Calculated properties

We ran HSE06 on substitutional Bi on the Si site (Bi_Si) in a-O-Si-N (36.4 at.% Si and 18.2 at.% N, balance O) (mean over sites) (remark: this method failed its lab check in oxides; a learned potential made the glass; HSE06 spreads holes too much in silica; only 2 of 6 sites gave a value) and found that its defect U_eff, charge state 0 is 0.50 eV and its defect U_eff, charge state -1 is 4.03 eV.
We ran r2SCAN+rVV10 on a-Zn0.69W0.19Sn0.12O1.5 (remark: a learned potential made the glass) and found that its harmonic phonon specific heat at 100 K is 0.195 J/g·K, its harmonic phonon specific heat at 150 K is 0.273 J/g·K, its harmonic phonon specific heat at 200 K is 0.332 J/g·K, its harmonic phonon specific heat at 250 K is 0.376 J/g·K, its harmonic phonon specific heat at 300 K is 0.408 J/g·K and its harmonic phonon specific heat at 400 K is 0.449 J/g·K.
We ran a learned potential on a-Si0.61Al0.22Y0.17O1.8 and found that its density (d) is 2.841 g/cm^3, its total atomic number density is 71.540 atoms/nm³ and its mean coordination of the cations is 4.448.
We ran r2SCAN+rVV10 on a-Se0.68P0.12Ge0.11As0.09 (remark: a learned potential made the glass; this method failed its lab check; its conductivities tend to be low) and found that its thermal conductivity at 100 K from Allen-Feldman theory is 0.133 W m⁻¹ K⁻¹, its thermal conductivity at 150 K from Allen-Feldman theory is 0.141 W m⁻¹ K⁻¹, its thermal conductivity at 200 K from Allen-Feldman theory is 0.144 W m⁻¹ K⁻¹, its thermal conductivity at 250 K from Allen-Feldman theory is 0.146 W m⁻¹ K⁻¹, its thermal conductivity at 400 K from Allen-Feldman theory is 0.148 W m⁻¹ K⁻¹ and its thermal conductivity at 500 K from Allen-Feldman theory is 0.148 W m⁻¹ K⁻¹.